{"compound": "the reaction Ru(EtCp)2* → Ru(EtCp)* + (EtCp)* on Ru(10-15) precovered with 5.9 NH per nm²", "system": "1.69 nm² cell", "method": "harmonic transition-state theory on RPBE//rev-vdW-DF2", "remark": "the layer rearranges into a higher form than its reference, and a lower one may exist; an adsorbate's ring lies on the surface, and has nearly left its metal; an adsorbed state may be short-lived; the barrier may be too high, as the path starts above the reactants' lowest state; the search may have missed a lower arrangement of the layer; may be too fast, as any rise to the separated fragments isn't counted; the reactant is unbound in this method, so this means little", "lg(k_fwd/s⁻¹) at 200 °C": 4.9, "lg(k_fwd/s⁻¹) at 300 °C": 6.2, "lg(k_fwd/s⁻¹) at 400 °C": 7.2}
{"compound": "bond scission in CCHC* to give CHC* and a carbon adatom on Rh(111) with a pre-existing carbon adlayer of 4.0 atoms per nm²", "system": "supercell area of 1.01 nm²", "method": "harmonic transition-state theory on optB88-vdW//rev-vdW-DF2", "remark": "the same calculation in rev-vdW-DF2 missed its lab check on clean surfaces' barriers; the layer rearranges into a higher form than its reference, and a lower one may exist", "lg(k_fwd/s⁻¹) at 200 °C": -1.0, "lg(k_fwd/s⁻¹) at 300 °C": 1.6, "lg(k_fwd/s⁻¹) at 400 °C": 3.4, "log10 of the reverse rate constant in s⁻¹ at 300 °C, per site at unit coverages": 5.6}
{"compound": "MoOCl₃* → MoCl₃* + O* on Mo(110) already carrying 8.0 × 10¹⁴ Cl adatoms/cm²", "system": "supercell area of 1.12 nm²", "method": "harmonic transition-state theory on rev-vdW-DF2", "remark": "this method missed its lab check on clean surfaces' barriers; the layer rearranges into a higher form than its reference, and a lower one may exist; may be too fast, as any rise to the separated fragments isn't counted", "lg(k_fwd/s⁻¹) at 200 °C": 3.9, "lg(k_fwd/s⁻¹) at 300 °C": 5.5, "lg(k_fwd/s⁻¹) at 400 °C": 6.6, "log10 of the reactive sticking coefficient at 300 °C, neglecting site blocking by the layer": -6.5}
{"compound": "RuCl₄* → RuCl₃* + Cl* on Al-terminated RuAl(100) with 14.9 Al/nm² preadsorbed", "system": "supercell area of 1.07 nm²", "method": "harmonic transition-state theory on r²SCAN+rVV10//rev-vdW-DF2", "remark": "the same calculation in rev-vdW-DF2 missed its lab check on clean surfaces' barriers; an adsorbed state may be short-lived; the saddle has no imaginary mode on a rigid slab; the layer is metastable; the saddle is mainly another motion than the bond's breaking; may be too fast, as any rise to the separated fragments isn't counted; may be bound too weakly, as this method favours another spin", "lg(k_fwd/s⁻¹) at 200 °C": 11.3, "lg(k_fwd/s⁻¹) at 300 °C": 11.5, "lg(k_fwd/s⁻¹) at 400 °C": 11.7}
{"compound": "reaction Ir(chd)* → Ir(cyclo[CH₂CHCHCHCHCH])* + H* on Ir(211)", "system": "chd: 1,3-cyclohexadiene", "method": "harmonic transition-state theory on RPBE//rev-vdW-DF2", "remark": "the barrier may be far too high, as the path may not begin at the reactant's lowest pose", "lg(k_fwd/s⁻¹) at 200 °C": 9.2, "lg(k_fwd/s⁻¹) at 300 °C": 9.8, "lg(k_fwd/s⁻¹) at 400 °C": 10.3, "log10 of the reverse rate constant in s⁻¹ at 300 °C, per site at unit coverages": 4.7}
{"compound": "reaction C2H6* → 2 CH3* on Mo/Si-terminated tetragonal MoSi2(110)", "method": "harmonic transition-state theory on r²SCAN+rVV10//rev-vdW-DF2", "remark": "the same calculation in rev-vdW-DF2 missed its lab check on barriers", "lg(k_fwd/s⁻¹) at 200 °C": -17.1, "lg(k_fwd/s⁻¹) at 300 °C": -12.0, "lg(k_fwd/s⁻¹) at 400 °C": -8.4, "log10 of the reverse rate constant in s⁻¹ at 300 °C, per site at unit coverages": -6.9, "log10 of the reaction probability per gas-surface collision at 300 °C": -23.3}
{"compound": "Al(N(CH₃)₂)2Cl* → Al(N(CH₃)₂)2* + Cl* on the Al-terminated D0₂₃ ZrAl₃(110) surface", "method": "harmonic transition-state theory on RPBE//rev-vdW-DF2", "lg(k_fwd/s⁻¹) at 200 °C": 10.4, "lg(k_fwd/s⁻¹) at 300 °C": 10.9, "lg(k_fwd/s⁻¹) at 400 °C": 11.2, "log10 of the reverse rate constant in s⁻¹ at 300 °C, per site at unit coverages": 9.1, "log10 of the reaction probability per gas-surface collision at 300 °C": 0.0}
{"compound": "Ni(CH₃C(CH₂)CH₃)* → Ni* + CH₃C(CH₂)CH₃* on the Al-terminated NiAl(100) surface", "method": "harmonic transition-state theory on RPBE//rev-vdW-DF2", "remark": "the barrier may be too low, as DFT didn't follow the whole path", "lg(k_fwd/s⁻¹) at 200 °C": 2.1, "lg(k_fwd/s⁻¹) at 300 °C": 3.9, "lg(k_fwd/s⁻¹) at 400 °C": 5.2, "log10 of the reverse rate constant in s⁻¹ at 300 °C, per site at unit coverages": 4.5}
{"compound": "reaction Hf(CH3O)(MeCp)2(CH3)* + H* → Hf(CH3O)(MeCp)2* + CH4* on Hf/N-terminated HfN(100)", "method": "harmonic transition-state theory on optB88-vdW//rev-vdW-DF2", "remark": "the same calculation in rev-vdW-DF2 missed its lab check on barriers; the barrier may be far too high, as the path may not begin at the reactant's lowest pose", "base-10 logarithm of the per-site forward rate constant in s⁻¹ at 200 °C and unit coverages": -14.6, "base-10 logarithm of the per-site forward rate constant in s⁻¹ at 300 °C and unit coverages": -10.0, "base-10 logarithm of the per-site forward rate constant in s⁻¹ at 400 °C and unit coverages": -6.8, "log10 of the reverse rate constant in s⁻¹ at 300 °C, per site at unit coverages": -7.8}
{"compound": "elementary step HCO* → CO* + H* on the Al/Cu-terminated θ-CuAl₂(101) surface", "method": "harmonic transition-state theory on optB88-vdW//rev-vdW-DF2", "remark": "the same calculation in rev-vdW-DF2 missed its lab check on barriers; the surface itself rearranges", "lg(k_fwd/s⁻¹) at 200 °C": 3.5, "lg(k_fwd/s⁻¹) at 300 °C": 5.5, "lg(k_fwd/s⁻¹) at 400 °C": 7.0}
{"compound": "reaction CoCp(CO)2* → CoCp(CO)* + CO* on Si-terminated CoSi2(111) precovered with 6.1 I per nm²", "system": "supercell area of 1.49 nm²", "method": "harmonic transition-state theory on optB88-vdW//rev-vdW-DF2", "remark": "the same calculation in rev-vdW-DF2 missed its lab check on clean surfaces' barriers; the layer rearranges into a higher form than its reference, and a lower one may exist; the search may have missed a lower arrangement of the layer; may be too fast, as any rise to the separated fragments isn't counted", "lg(k_fwd/s⁻¹) at 200 °C": -8.8, "lg(k_fwd/s⁻¹) at 300 °C": -5.6, "lg(k_fwd/s⁻¹) at 400 °C": -3.3, "log10 of the reactive sticking coefficient at 300 °C, neglecting site blocking by the layer": -17.0}
{"compound": "decomposition of CH₃C(CH₂)N* into CH₃C(CH)N* and H* over Ni/Si-terminated NiSi(010) (lattice constants ordered b < a < c)", "method": "harmonic transition-state theory on optB88-vdW//rev-vdW-DF2", "remark": "the same calculation in rev-vdW-DF2 missed its lab check on barriers", "lg(k_fwd/s⁻¹) at 200 °C": 1.5, "lg(k_fwd/s⁻¹) at 300 °C": 3.6, "lg(k_fwd/s⁻¹) at 400 °C": 5.0, "log10 of the reverse rate constant in s⁻¹ at 300 °C, per site at unit coverages": 4.3}